We ran r²SCAN+rVV10 on NaIBr [C2/m] and found that its quadrupole coupling size (I) is 2143 MHz, its highest NQR line (I) is 643 MHz, its field gradient Vzz (Br) is 7.60 ×10²¹ V/m², its field gradient's asymmetry (Br) is 0.18, its quadrupole coupling size (Br) is 56.7 MHz and its highest NQR line (Br) is 28.5 MHz.